Simulation summary

The etch step ClF(g) → Cl (on the site's own Si) + F (on the site's own Si), with the surface's Si-Si (the named bond) and Si-F parted, and Si-F formed (the first reaction of ClF near the Si-Si back bond of (*Si)3SiF) on Si(111) terminated with one F per outermost Si atom (1.15 nm² cell) was studied in HSE06-D3(BJ)//r2SCAN+rVV10 (remark: r2SCAN+rVV10 missed its lab check on barriers; another bond may react more easily), where its energy barrier from the adsorbed state equals 0.86 eV, its transition-state energy relative to the separated reactants equals 0.77 eV, its reverse barrier equals 4.47 eV and its maximum energy climb along the reaction path, from any state to a later one equals 0.86 eV.
Within r2SCAN+rVV10, the reaction Si-O + HF → Si-F + H-O of one molecule with one Si-O bond in Na$_2$Si$_2$O$_5$ (amorphous) (at one 1.57 Å bond picked for a low transition state, with the attacked Si bonded to 4 O, and the leaving O to 1 Si and 3 Na at angles of 94°, 99° and 127° to the bond) (remark: barely checked against measurements; a learned potential made the glass; other bonds change too; probably about 0.2 eV too low, to judge by coupled cluster on molecules; the search is unsure in glasses with a metal; includes the molecule's move from another atom, where it may react more easily; the attacked bond doesn't fully break; a higher saddle may lie on the way) is found to have a ΔE‡ relative to the molecule's lowest minimum beside the bond of 0.07 eV.
Within rev-vdW-DF2//r2SCAN+rVV10, the reaction O-Si(NMe2)3* + H2O → O-Si(NMe2)2(OH)* + HNMe2 (co-reactant's ligand exchange; following O-H* + Si(NMe2)4 → O-Si(NMe2)3* + HNMe2; the grafted Si is bonded to one O of the surface) on (101) face of α-cristobalite (SiO$_2$) bearing 4.9 single silanols (≡Si–OH) per square nanometre (1.63 nm² cell) (remark: r2SCAN+rVV10 missed its lab check on barriers) is found to have a reaction barrier with respect to the adsorbed initial state of 1.12 eV, a transition-state energy relative to the separated reactants of 0.45 eV and a reverse energy barrier from the product state before desorption of 1.11 eV.
The reaction BH3(g) → BH2* + H* (dissociative adsorption; BH2 goes to the Ge atom and H to the Si atom) at the two atoms of one dimer (bare Si and bare Ge) on clean Si0.5Ge0.5(001)-2×1, strained to the lattice of Si (−2.0%) (2.36 nm² cell) was studied in r2SCAN+rVV10 (remark: this method missed its lab check on barriers; one random arrangement of the alloy), where its energy barrier measured from the adsorbed state equals 0.11 eV and its transition-state energy relative to the separated reactants equals -1.67 eV.
Within RPBE//r2SCAN+rVV10, the ligand transfer F* + Al(CH3)3 → CH3* + AlF(CH3)2, which hands CH3 to a top Hf atom (originally bonded to 5 F and 3 O; already with 1 CH3 in place of as many F) on fluorinated monoclinic HfO2(-111), with 18.3 F per nm² (1.31 nm² cell) (remark: r2SCAN+rVV10 missed its lab check on barriers; a higher saddle may lie on the way; a surface atom is also pulled from its site; the starting surface has a lower form; the surface is metastable, as it has a lower form) is found to have an energy barrier from the adsorbed state of 0.72 eV, a transition-state energy relative to the separated reactants of 0.78 eV and a transition-state energy relative to the adsorbed products of 2.09 eV.
Within HSE06-D3(BJ)//r2SCAN+rVV10, the reaction Sb(CH3)3(g) → Sb(CH3)2* + CH3* (dissociative adsorption) at the two atoms of one dimer (bare As and bare As) on clean InAs(001) β2(2×4) (the dimer is a top one, 2.96 nm² cell) (remark: r2SCAN+rVV10 missed its lab check on barriers; a higher saddle may lie on the way; the adsorbed state is at another site; the saddle covers only part of the step) is found to have an energy barrier measured from the adsorbed state of 2.80 eV.
The reaction OMe* + H* → MeOH (ligand's removal by adsorbed hydrogen; following MeOH → OMe* + H*) on bare Al(111) surface (1.10 nm² cell) was studied in rev-vdW-DF2//r2SCAN+rVV10 (remark: not checked against measurements), where its activation energy equals 1.07 eV and its energy barrier of the reverse surface reaction, from adsorbed products equals 0.58 eV.
The reaction Cl* + H* → HCl(g) (recombinative desorption) at facing atoms of two dimer rows (Ge-Cl and Sn-H) on otherwise hydrogen-terminated Ge(001) 2x1 surface (2.56 nm² cell) was studied in RPBE//r2SCAN+rVV10 (remark: r2SCAN+rVV10 missed its lab check on barriers), where its activation energy equals 1.76 eV, its energy barrier of the reverse surface reaction, from adsorbed products equals 0.12 eV and its overall barrier height, largest energy difference between any state and a later, higher one, counting desorption equals 1.76 eV.